compound; space group; case; method; remark; result
hafnon (HfSiO4); -; Ti_Hf–H_i, most favourable atomic arrangement for each defect charge; hybrid DFT (HSE06); "the supercell may bias an open shell's anisotropy; not checked against measurements"; "change in defect formation energy at -1.5% volumetric strain under hydrostatic deformation, charge state 0 4 meV; change in defect formation energy at +1.5% volumetric strain under hydrostatic deformation, charge state 0 -13 meV; strain-induced shift in formation energy under -2% in-plane biaxial strain on (001), charge state q = 0 -8 meV; strain-induced shift in formation energy under +2% in-plane biaxial strain on (001), charge state q = 0 -59 meV; strain-induced shift in formation energy for the lowest-energy defect orientation, uniaxial stress along [100], -1% strain, q = 0 -22 meV; strain-induced shift in formation energy for the lowest-energy defect orientation, uniaxial stress along [100], +1% strain, q = 0 -36 meV"
(101)-oriented alpha-cristobalite SiO2 with a silanol number of 4.9 OH/nm2 (all single silanols); -; "reaction O-SiHCl2* + H2 → O-SiH2Cl* + HCl (co-reactant's ligand exchange; following O-H* + SiHCl3 → O-SiHCl2* + HCl; the grafted Si is bonded to one O of the surface), slab area 1.63 nm² per cell"; r2SCAN+rVV10; -; "vacuum-referenced highest occupied level of the unreacted slab -8.08 eV; lowest unoccupied orbital energy of the unreacted slab on the vacuum scale -1.37 eV; change in the supercell dipole moment along the outward surface normal from the pre-reaction surface to the TS 0.13 e Å"
cubic BN; -; C_i, charge state -1, 1 unpaired electron, free-carrier scattering neglected, defect concentration 1 × 10²⁰ cm⁻³; r2SCAN + T-matrix and Boltzmann transport; "this method missed its lab check on dopants that give free carriers; the defect's scattering is probably a little low; leaves out scattering by the defect's spin or reorientation"; "mean defect scattering rate of 3 THz phonons 0.32 ns⁻¹; mean defect scattering rate of 4 THz phonons 1.2 ns⁻¹; mean defect scattering rate of 6 THz phonons 10 ns⁻¹; mean defect scattering rate of 8 THz phonons 170 ns⁻¹; mean defect scattering rate of 12 THz phonons 130 ns⁻¹; mean defect scattering rate of 16 THz phonons 130 ns⁻¹"
F_O in amorphous Ga-Zn oxide (Ga:Zn = 1:5); -; oxygen site, original nearest neighbors: Ga 1.82 Å, Zn 1.94 Å, Zn 2.07 Å, Zn 2.11 Å; DFT (r2SCAN); "a learned potential made the glass; not checked against measurements; one site in one model"; Fermi level, counted upwards from the conduction band minimum, at which the ion takes two electrons and parts into a neutral O vacancy and a distant ion (charge +1) 0.54 eV
amorphous Ga-Zn mixed oxide with a molar Ga-to-Zn ratio of 2:1; -; O atom (neighbours Ga at 1.86 Å (which has 4 O), Zn at 2.00 Å (4 O), Zn at 2.01 Å (4 O), Zn at 2.15 Å (4 O)), defect-free, quenched sample 8, rearranged to a lower-energy structure, broadened by 1 eV, energy axis aligned to the experimental ZnO peak; r2SCAN with half a core hole; "not checked against measurements; a learned potential made the glass"; O K-edge XANES peak cross-section (only peak) 1.82 Mb
bare bixbyite In2O3(111); -; Cl atom (bonded to 2 In of the surface) of reacted SiHCl3 (split into Cl2HSi (on O) and Cl (on In)), coverage 0.56 per nm²; PBEsol ΔSCF on r2SCAN+rVV10 geometries; "not checked against measurements; other products may be lower"; EB(Cl 2p3/2) − EB(Cl 2p3/2, Cl bonded to Si in SiHCl3 gas) -3.19 eV
CO-precovered Mo(110) (10.7 CO per nm²) with adsorbed CH3CH(CH3)OH; -; cell cross-section 1.12 nm^2; optB88-vdW//rev-vdW-DF2; "the same calculation in rev-vdW-DF2 missed its lab check on clean surfaces; it binds differently on the clean surface"; weakening of adsorption relative to the clean surface (positive if weaker) 0.72 eV
monoclinic HfO2; P21/c; W on Hf's site next to a vacancy of Hf, net spin 1 μB at charge +1 and 0 μB at charge 0, in a metastable form at charge 0; DFT (r2SCAN); "one charge is never the lowest (negative U); this method missed its lab check"; "donor level (+/0) above Ev 1.01 eV; donor ionization energy (+/0) 3.57 eV"
rutile SnO2; P42/mnm; Tc on Sn's site, charge +2, spin 1/2, about D2h symmetry, nucleus: Sn with 6 O at 2.04 to 2.17 Å, 3.76 Å from the atom with the most spin, mean of 4 alike; r2SCAN on HSE06 geometries; the isotropic part lacks core polarization; "¹¹⁹Sn isotropic hyperfine parameter -76.4 MHz; ¹¹⁹Sn dipolar hyperfine coupling T (A∥ = a_iso + 2T) -4.74 MHz"
freestanding Hf0.5Zr0.5O2 membrane with (100) faces and 6 cation layers, derived from the antipolar orthorhombic Pbca polymorph; -; Miller indices referred to a 10.0 × 5.2 × 5.1 Å cell, alternating Hf and Zr planes, 2 O replaced by NH per 27 Å² cell on each surface; r2SCAN+rVV10; "not checked against measurements; the bare film is only metastable"; reaction energy relative to the bare film per O replaced by NH, with NH3 consumed and H2O released (negative if favorable) 0.906 eV
GaN (gallium nitride); P6_3mc; interstitial Na at the threading screw (c-type) dislocation, b = [0001], u = [0001], lowest-energy core of those found, linear defect density 1/(10.4 Å); HSE06 on r2SCAN geometries; the same calculation in r2SCAN missed its lab check in Si; binding energy to the dislocation in charge state +1 (positive = attractive) 1.71 eV
amorphous Ga-Zn mixed oxide with a molar Ga-to-Zn ratio of 5:1; -; "Zn atom (bonded to 4 O; 3.21 Å from the defect) at interstitial H (charge -1; as a hydroxyl; nearest metals Ga at 2.3 Å, Ga at 2.4 Å, Ga at 2.4 Å, Zn at 2.7 Å and Ga at 3.1 Å)"; DFT (r2SCAN); "not checked against measurements; a learned potential made the glass; metals trap two of the electrons; includes a lasting rearrangement of the glass; without the cell's charged background, about 0.2 eV higher per unit of positive charge; with the core hole its sign may differ"; "initial-state Zn 1s core-level shift (CLS) from the mean Zn binding energy in the defect-free film -0.31 eV; Zn 1s BE shift (initial state only, same atom, defective minus pristine) 0.18 eV"